stannite Cu$_{2}$CdSiTe$_{4}$ by HSE06's gap, shifted by Allen-Heine-Cardona theory (r2SCAN) and a learned potential's expansion (of a structure that only it relaxed) => band gap at room temperature using r2SCAN phonons 1.23 eV